Simulation summary

Compound	Case	Theory	Remark	¹⁷O C_Q [MHz]
a-InGaZnO₄ cooled at a rate of 270 × 10¹² K/s	O atom (bonded to 3 In and 1 Ga; 3.94 Å from the defect) at an O vacancy (charge 0; the missing O was bonded to 2 In and 2 Zn; nearest metals Zn at 1.7 Å, In at 1.9 Å, In at 2.1 Å, Zn at 2.6 Å and Zn at 3.2 Å)	HSE06 on r2SCAN geometries	such values missed their lab check; a learned potential made the glass; the sign means little, as η is near 1	3.22
non-crystalline In–Ga–Zn oxide with [In]:[Ga]:[Zn] = 1:2:1	O atom (bonded to 1 In, 1 Ga and 2 Zn; 3.89 Å from the defect) at an O vacancy (charge +2; the missing O was bonded to 1 In, 1 Ga and 1 Zn; nearest metals Zn at 2.1 Å, Ga at 2.7 Å, In at 2.9 Å, Zn at 3.4 Å and Ga at 3.5 Å)	LAK on r2SCAN geometries	such values missed their lab check; a learned potential made the glass; includes a lasting rearrangement of the glass	2.85